Simulation summary

Q: What does HSE06 give for ZrInSe (P4/nmm) (remark: doubtful: it includes the strain energy of another functional's geometry)?
A: The formation energy from the elements is -0.87 eV/atom.

Q: What does LDA give for BaPdPbSi2 (I4mm)?
A: The formation energy from the elements is -0.47 eV/atom.

Q: What does HSE06 give for Cd$_{2}$Be$_{2}$SSe$_{3}$ (Amm2)?
A: The formation energy from the elements is -0.79 eV/atom.

Q: What does TM give for Cu$_{3}$Ni$_{2}$ (C2/m) (remark: doubtful: it includes the strain energy of another functional's geometry)?
A: The formation energy from the elements is 0.07 eV/atom.

Q: What does revTPSS give for AgBaOH (P4/nmm) (remark: doubtful: it includes the strain energy of another functional's geometry)?
A: The formation energy from the elements is -1.08 eV/atom.

Task: estimate the LDA result for Ga$_{3}$Al$_{3}$Sb$_{5}$As (P3m1).
Answer: formation energy from the elements -0.16 eV/atom

Task: estimate the LDA result for NbWSnP (Imm2).
Answer: formation energy from the elements -0.22 eV/atom

Q: What does r²SCAN give for SrCu2Cd (R-3m)?
A: The formation energy from the elements is -0.10 eV/atom.

Q: What does MACE-MPA-0 (machine-learned potential) give for TiCu$_{2}$Al (P4mm)?
A: The formation energy from the elements is -0.21 eV/atom.

Task: estimate the MACE-MPA-0 (machine-learned potential) result for AgCu$_{5}$ (Pmmm).
Answer: formation energy from the elements 0.06 eV/atom

Task: estimate the MACE-MPA-0 (machine-learned potential) result for Y2Ga3Al3 (Pmmm).
Answer: formation energy from the elements -0.48 eV/atom

Q: What does PBEsol+SOC give for HgSnN$_{2}$ (I-42d)?
A: The formation energy from the elements is 0.44 eV/atom.

Q: What does LDA give for CsLaO$_{2}$ (P6$_{3}$/mmc) (remark: doubtful: it includes the strain energy of another functional's geometry)?
A: The formation energy from the elements is -2.92 eV/atom.

Q: What does PBEsol give for MgHg$_{5}$ZnTe$_{7}$ (R3m)?
A: The formation energy from the elements is -0.27 eV/atom.

Task: estimate the HSE06 result for CaLa$_{2}$SiN (P4/mmm).
Answer: formation energy from the elements -0.86 eV/atom

Q: What does PBEsol give for La2InGa3Al4 (Amm2)?
A: The formation energy from the elements is -0.44 eV/atom.